formula & space group & case & functional & result \\
\hline
Al4SbPAs2 & Pm & -2% biaxial strain in the (001) plane & HSE06@PBE & calculated band gap Eg 0.99 eV \\
Ag5 Cu1 Sn6 & P-3m1, no. 164 & -0.5% biaxial strain in the (0001) plane & DFT-LDA & cell length a 4.222 Å; lattice parameter c 16.16 Å; volumetric mass density 8.754 g/cm³; average nearest-neighbor distance ⟨dNN⟩ 2.711 Å; min. Sn–1NN distance 2.691 Å; distance from Sn to its farthest first-shell neighbor 2.828 Å \\
Al2 La1 Lu1 O6 & I-42m, no. 121 & +3% biaxial strain in the (001) plane & DFT (PBE) & atomic volume 11.1 Å^3/atom \\
Ga1 Pb1 V6 & Pm-3, no. 200 & - & DFT (PBEsol) & atomic volume 14.3 Å^3/atom \\